First-principles data

* InAlPSb (space group #115), S_P center (next to 4 Al), substitution level 1/8: GGA-PBEsol a 4.273 Å, cell parameter along the c axis 11.87 Å, avg. dopant–NN distance (4 neighbors) 2.496 Å, relative change in volume per atom 0.237 %
* AgCuIn₄ (space group #97), (100) slab, thickness t = 13.5 Å: AM05 calculated electronic band gap 0.00 eV
* Sn3GeO8 (space group Immm), Bi substituting for Sn (site 2 of 2), 1 in 6: revPBE+D3(BJ) (remark: doubtful) total magnetization of the cell 0.151 μ_B, largest local spin magnetic moment μ_spin 0.028 μ_B
* Fe₄CoPt₅ (space group #123), (110) slab, thickness t = 5.7 Å: GGA-PBEsol ⟨dNN⟩ 2.618 Å, separation of the film's two opposite outermost atomic planes 3.751 Å, minimum interatomic distance 2.571 Å
* ScAlIn₂O₆ (space group #146): GGA-PBEsol mean clamped-ion dielectric constant 4.494, orientationally averaged refractive index in the long-wavelength limit 2.120, optical birefringence (extraordinary minus ordinary) -0.080
* spinel ZnIn2O4 (space group Fd-3m): SevenNet-0 (machine-learned potential) longitudinal wave velocity of the polycrystalline aggregate 5.566 km/s, polycrystalline transverse sound velocity 2.730 km/s, θD from the mean sound velocity 385.7 K
* low quartz (silica), (0001) slab, thickness t = 5.5 Å: GGA-PBEsol IP 8.27 eV [experiment: SiO2 (amorphous): ionisation energy = 9.4 eV]
* Sb₂SSeTe, 2D sheet: revPBE (remark: doubtful) IP 5.02 eV
* Pb2Cd2SSe3 (space group Pm), Ga substituting for Cd (next to 1 S and 5 Se), 25% Ga: GGA-PBE a 7.511 Å, lattice constant b 4.080 Å, cell parameter along the c axis 7.424 Å, avg. dopant–NN distance (6 neighbors) 2.881 Å, relative change in volume per atom 1.123 %
* MgNi₂Ga (space group #225), In_Mg center, substitution level 1/8: SevenNet-l3i5 (machine-learned potential) substitution energy 0.55 eV
* NbSiC2 (space group P63mc), (10-10) surface, 11.0 Å film: LDA electronic density of states near the Fermi level (within about 0.2 eV) 0.277 states/eV per atom
* Sc₂Ga₂SiO₈ (space group #12), neutral Ga_Sc center, 39-atom simulation cell: GGA-PBEsol mean outward displacement of first-shell atoms from the defect site -0.106 Å, maximum host-atom displacement 0.201 Å